Simulation summary

compound; symmetry; theory; effective density of states in the valence band at 300 K [per cm³]; splitting between the top valence band and the next same-spin band [eV]; splitting between the highest spin-up and highest spin-down valence states [eV]
Li2TlMnCl6; P-1; r²SCAN+U+rVV10; 1.8e+19; 0.91; 0.62